First-principles data

r2SCAN+rVV10 run on GdRhBr6 (space group C2) finished: μ_0M_s = 0.34 T
r²SCAN run on monoclinic K₅YbMo₄O₁₆ (space group C2/c) finished: μ_0M_s = 0.027 T
r²SCAN run on orthorhombic Sc₆HfIn₅ (space group Immm) finished: μ_0M_s = 0.12 T, spin polarization P at the Fermi energy = 30 %
r2SCAN+U run on monoclinic MnGe₂F₆ (space group C2/c) finished: μ_0M_s = 0.43 T
r2SCAN+rVV10 run on monoclinic K₂PaI₂Br₄ (space group C2/m) finished: μ_0M_s = 0.034 T
r²SCAN run on rhombohedral Na₃RhPu₃S₈ (space group R3̄m) finished: μ_0M_s = 0.46 T, spin polarization P at the Fermi energy = 100 %
r²SCAN run on rhombohedral Ti₃Co₄In (space group R3̄m) finished: μ_0M_s = 0.32 T, spin polarization P at the Fermi energy = 100 %
r2SCAN+U run on rhombohedral Sr₂NiOsO₆ (space group R3̄) finished: μ_0M_s = 0.38 T, spin polarization P at the Fermi energy = 100 %